Within PBEsol ΔSCF on r²SCAN geometries, a pair made of an Y-for-Hf substitution and a Sc-for-Hf substitution (Y_Hf–Sc_Hf) in monoclinic hafnium oxide (charge 0, atom: Sc with 7 O at 2.06 to 2.29 Å, part of the defect) (remark: such values missed their lab check, which had only other elements) is found to have a Sc 2p XPS chemical shift vs. Sc on the Hf site (q = -1) of 0.24 eV.